## 3C-SiC (F4̄3m), V_{Si} center, net magnetization 0 μB (q = 0), 1 μB (q = -1), metastable geometry for q = -1
HISS results
remark: the spin is unsure; may be a broken-symmetry spin state
mass-weighted displacement ΔQ between charge states 0 and -1: 0.90 amu^½ Å
ΔR_max between charge states 0 and -1: 0.13 angstrom

## gas-phase reaction Ge(iPr-amd)2 + H2O → Ge(OH)(iPr-amd) + HiPr-amd, iPr-amd: N,N'-diisopropylacetamidinato
transition-state theory on r2SCAN-D4//PBE0-D3(BJ) results
remark: not checked against measurements; the reactants first form a complex; the barrier from the reactants' complex may be much higher
log10 k_eff (s⁻¹) per molecule at 100 Pa co-reactant pressure and 200 °C: 3.3
log10 k_eff (s⁻¹) per molecule at 100 Pa co-reactant pressure and 300 °C: 3.1
log10 k_eff (s⁻¹) per molecule at 100 Pa co-reactant pressure and 400 °C: 3.0

## a stack of HfO2 on Ge(001), interface 1, the upper (001) face of Ge against HfO2
DFT (r2SCAN) results
remark: one small model of the interface; the same calculation in HSE06 missed its lab check
VBO (VBM of Ge minus VBM of amorphous HfO₂): 1.35 eV
conduction-band discontinuity ΔEc, amorphous HfO₂ minus Ge: 2.83 eV

## atomic O overlayer on the Hf-N co-terminated (100) face of HfN, cell cross-section 1.03 nm^2
RPBE//rev-vdW-DF2 results
remark: not checked against measurements; the surface itself rearranges; the program warned about an electronic state
adlayer formation energy per adsorbate at 3.9/nm², with gas-phase O₂ as the reference state: -3.54 eV

## alpha-CaF₂, Ga_{Ca} center
r2SCAN with HSE06 band edges results
remark: the host's gap may be too narrow; this method missed its lab check
(+/-) CTL above the VBM: 5.75 eV
(+/-) CTL below the CBM: 3.70 eV

## H_ad on free-standing ML 2H-WSe₂
dielectric-dependent range-separated hybrid r2SCAN results
equilibrium charge state at midgap: 0.00 e
q_max (stable charge states): 1 e
smallest stable q (signed): -1 e

## (110) surface of molybdenum carrying 3.6 F per nm² on the terrace, etch step *MoO2 + *F → MoO2F(g) (the Mo is an adatom, and takes F from the terrace), 1.12 nm^2 surface supercell
RPBE//r2SCAN+rVV10 results
remark: not checked against measurements
surface reaction energy before product desorption: 0.73 eV
reaction energy, final state the adsorbed product in its most stable form found: -0.06 eV

## HF-assisted hydrolysis of the Si–N bond in the silicon nitride cluster model Si(OH)₃-NH₂ in aqueous solution, associative pathway, 3 additional explicit waters, etchant concentration 1 mol/L
PBE0-D3(BJ)/SMD//B3LYP-D4 results
remark: this method missed its lab check; the change with temperature is unreliable; another path, with a much lower barrier, may be taken instead; ωB97M-V's Si-N barriers are far below those from measured etch rates
log10 of the per-bond transition state theory rate in s⁻¹ at 80 °C in 1 M etchant: 9.0

## corundum (Al₂O₃), Ni_{Al} center, charge state +1, free-carrier scattering neglected, defect concentration 1 × 10²⁰ cm⁻³
r2SCAN + T-matrix and Boltzmann transport results
remark: this method missed its lab check on dopants that give free carriers; the defect's scattering is probably a little low
lattice thermal conductivity perpendicular to the c axis at 300 K: 35.5 W/mK
lattice contribution to the thermal conductivity in the c direction at 300 K: 36.9 W/mK

## low-density a-InGaZnO₄ model with ρ = 4.75 g·cm⁻³, O atom (bonded to 1 In and 2 Ga at 1.86 to 2.12 Å), defect-free quenched configuration #6
LAK on r2SCAN geometries results
remark: such values missed their lab check; a learned potential made the glass
¹⁷O quadrupole coupling C_Q (eQV_zz/h): 4.73 MHz

## CH₃CHCH on the (0001) surface of ruthenium
r2SCAN+rVV10//rev-vdW-DF2 results
remark: the same calculation in rev-vdW-DF2 missed its lab check
formation energy relative to CH₄(g) and H₂(g): 1.76 eV

## polar o-Hf₀.₅Zr₀.₅O₂ with 6.25% of the cations replaced by Sr and 3.12% of the O sites left vacant as compensation, (111) film, +2% epitaxial strain, one Hf₁₅Zr₁₅Sr₂O₆₂ SQS supercell
DFT (LDA) results
remark: not checked against measurements
unit-cell parameter a: 5.245 angstrom
cell length b: 5.046 angstrom
lattice parameter c: 5.095 angstrom

## Si(001)-(2×1):H surface, band of the wag of GeH2 bonded to two Si (mixed with the twist of GeH2 bonded to two Si; one mode per cell) at the reacting site before the step H* + H* → H2(g) (with one atom from each of two neighbouring top atoms that aren't dimerised (SiH-H and GeH-H); each site atom also has an outer H), supercell cross-section 2.4 nm²
r2SCAN+rVV10 results
wave number (harmonic): 588 cm^-1
harmonic frequency ω of the deuterated analog (D for H): 422 cm^-1

## gas-phase reaction WF5(SMe) → WF5 + SMe
ωB97M-V//PBE0-D3(BJ) results
remark: not checked against measurements
bond strength as the dissociation enthalpy at T = 298 K: 208.1 kJ/mol
reaction Gibbs free energy at 298 K and 1 bar: 153 kJ/mol
reaction Gibbs free energy at 500 K and 1 bar: 115 kJ/mol
reaction Gibbs free energy at 700 K and 1 bar: 78 kJ/mol

## orthorhombic Pca2₁ Hf₀.₅Zr₀.₅O₂, (111) film under 0% biaxial strain, one quasirandom Hf₁₆Zr₁₆O₆₄ supercell, lowest of the unconstrained polarization-reversal paths found, 32 f.u. reversed
DFT (LDA) results
remark: not checked against measurements
energy barrier for polarization reversal: 57.0 meV per formula unit

## *CH₃CH(CH₃)NCHCNC(CH₂)CH₂ + *O → *CH₃CH(CH₂)NCHCNC(CH₂)CH₂ + *OH on Ni(111)
harmonic transition-state theory on rev-vdW-DF2 results
remark: this method missed its lab check on barriers
log10 of the site-normalized forward rate constant in s⁻¹ at unit coverages, 200 °C: -1.2
log10 of the site-normalized forward rate constant in s⁻¹ at unit coverages, 300 °C: 1.2
log10 of the site-normalized forward rate constant in s⁻¹ at unit coverages, 400 °C: 2.8
log10(k_rev/s⁻¹) at 300 °C, per site at unit coverages: 4.1